Computed values

Calculations on the (100) surface of ScBSe$_{3}$ (I$\bar{4}$m2) (7.2-Å-thick slab) with PET-MAD-S 1.6 (machine-learned potential) yield a surface energy σ of 0.32 J m⁻².
With PBEsol, we obtain for the (001) surface of rock-salt KCl (15.6-Å-thick slab) a surface energy σ of 0.13 J m⁻². Experimentally, it has a surface energy of 0.11 J/m² ((001) face, extrapolated to 0 K, cleavage or contact angle).
Calculations on the (001) surface of HfTa$_{2}$Ge$_{2}$Si$_{4}$ (C222) (6.7-Å-thick slab) with PBEsol yield a surface energy σ of 2.65 J m⁻².
With WC, we obtain for the (100) surface of Bi$_{2}$Se$_{3}$ (Pnma) (17.5-Å-thick slab) (remark: doubtful: it includes the strain energy of another functional's geometry) a surface energy σ of 0.14 J m⁻².
Calculations on the (11$\bar{2}$0) surface of NbP (P$\bar{6}$m2) (4.9-Å-thick slab) with MS2 (remark: doubtful: it includes the strain energy of another functional's geometry) yield a surface energy σ of 2.44 J m⁻².
Calculations on the (100) surface of InGaS$_{2}$ (Pmn2$_{1}$) (3.8-Å-thick slab) with PBEsol yield a surface energy σ of 0.26 J m⁻².
Calculations on the (001) surface of rock-salt ScN (11.2-Å-thick slab) with PBE (remark: doubtful: it includes the strain energy of another functional's geometry) yield a surface energy σ of 1.14 J m⁻².
Calculations on the (100) surface of Cd$_{2}$SeTe (P4/nmm) (4.2-Å-thick slab) with r2SCAN yield a surface energy σ of 0.30 J m⁻².
With SevenNet-l3i5 (machine-learned potential), we obtain for the (100) surface of MgTaNbO6 (P-421m) (9.5 Å film) a surface energy σ of 0.87 J m⁻².
Calculations on the (11$\bar{2}$0) surface of B$_{2}$AsSb (R3m) (7.2-Å-thick slab) with revTPSS (remark: doubtful: it includes the strain energy of another functional's geometry) yield a surface energy σ of 1.18 J m⁻².
With SevenNet-0 (machine-learned potential), we obtain for the (100) surface of CoB (Pnma) (10.2-Å-thick slab) a surface energy σ of 2.48 J m⁻².
With r2SCAN, we obtain for the (010) surface of Sc$_{4}$AlInN$_{6}$ (C2/m) (14.0-Å-thick slab) a surface energy σ of 2.80 J m⁻².
Calculations on the (0001) surface of Cu$_{2}$Al$_{3}$ (P$\bar{3}$m1) (5.1-Å-thick slab) with revPBE (remark: doubtful: it includes the strain energy of another functional's geometry) yield a surface energy σ of 1.01 J m⁻².
Calculations on the (110) surface of chalcopyrite AgInS$_{2}$ (6.2-Å-thick slab) with PBEsol+D3(BJ) (remark: doubtful: it includes the strain energy of another functional's geometry) yield a surface energy σ of 0.66 J m⁻².
With r2SCAN, we obtain for the (110) surface of tetragonal zircon BiVO$_{4}$ (I4$_{1}$/amd) (10.3-Å-thick slab) a surface energy σ of 0.58 J m⁻².
Calculations on the (10$\bar{1}$0) surface of wurtzite InP (P6$_{3}$mc) (14.5-Å-thick slab) with MACE-MPA-0 (machine-learned potential) yield a surface energy σ of 0.52 J m⁻². Experimentally, InP (F-43m) has a surface energy of 0.86 J/m² ((110) face, fracture surface energy).
With revPBE+D3(BJ), we obtain for the (110) surface of SnSeS (Imma) (13.3-Å-thick slab) (remark: doubtful: it includes the strain energy of another functional's geometry) a surface energy σ of 0.61 J m⁻².
With r2SCAN, we obtain for the (110) surface of rock-salt PbSe (Fm$\bar{3}$m) (8.8-Å-thick slab) a surface energy σ of 0.30 J m⁻².
With PET-MAD-S 1.6 (machine-learned potential), we obtain for the (001) surface of CaF$_{2}$ (Pnma) (3.5-Å-thick slab) a surface energy σ of 0.44 J m⁻². Experimentally, CaF2 (fluorite, Fm-3m) has a surface energy of 0.45 J/m² (controlled cleavage).
With LDA, we obtain for the (11$\bar{2}$0) surface of Nb$_{2}$C (P$\bar{3}$m1) (7.8-Å-thick slab) (remark: doubtful: it includes the strain energy of another functional's geometry) a surface energy σ of 3.49 J m⁻².
Calculations on the (110) surface of zinc-blende GaP (F-43m) (13.5 Å film) with SevenNet-0 (machine-learned potential) yield a surface energy σ of 0.69 J m⁻². Experiment gives it a surface energy of 1.9 J/m² (zinc-blende, (110) face).
With PBE, we obtain for the (11$\bar{2}$0) surface of lithium niobite (LiNbO$_{2}$) (4.4-Å-thick slab) a surface energy σ of 2.06 J m⁻².
Calculations on the (100) surface of RuNi$_{3}$ (Pmmn) (4.1-Å-thick slab) with optB88-vdW (remark: doubtful: it includes the strain energy of another functional's geometry) yield a surface energy σ of 2.27 J m⁻².
Calculations on the (100) surface of GeSiO$_{4}$ (Pmn2$_{1}$) (8.3-Å-thick slab) with PBE+D3(BJ) (remark: doubtful: it includes the strain energy of another functional's geometry) yield a surface energy σ of 2.34 J m⁻².
With PET-OMat-S (machine-learned potential), we obtain for the (010) surface of PdSe$_{2}$ (Pa$\bar{3}$) (6.3-Å-thick slab) a surface energy σ of 0.19 J m⁻².
With PBEsol, we obtain for the (110) surface of zinc-blende HfC (F-43m) (7.1 Å film) a surface energy σ of 2.15 J m⁻². In the lab, HfC (phase not stated) shows a mean surface energy of 1.825 J/m² (1773 K, multiphase equilibrium).
Calculations on the (11$\bar{2}$0) surface of CdInAlO$_{4}$ (R3m) (5.0-Å-thick slab) with PBE yield a surface energy σ of 0.90 J m⁻².
Calculations on the (11$\bar{2}$0) surface of Zn$_{5}$SeTe$_{4}$ (R3m) (6.4-Å-thick slab) with WC (remark: doubtful: it includes the strain energy of another functional's geometry) yield a surface energy σ of 0.38 J m⁻².
With PET-OMat-S (machine-learned potential), we obtain for the (010) surface of B27 TiSi (5.5-Å-thick slab) a surface energy σ of 1.86 J m⁻².
Calculations on the (10-11) surface of Hf2P2S (P-3m1) (6.2 Å film) with PET-OMat-S (machine-learned potential) yield a surface energy σ of 0.78 J m⁻².
With Buckingham (force field), we obtain for the (001) surface of TiO2 (Pnma) (13.5 Å film) a surface energy σ of 0.74 J m⁻². When TiO2 (rutile, P42/mnm) is measured, the mean surface energy is 2.2 J/m² (anhydrous surface).
With r²SCAN+D3(BJ)+SOC, we obtain for the (110) surface of GaTaO$_{4}$ (I4$_{1}$/amd) (4.5-Å-thick slab) (remark: doubtful: it includes the strain energy of another functional's geometry) a surface energy σ of 1.21 J m⁻².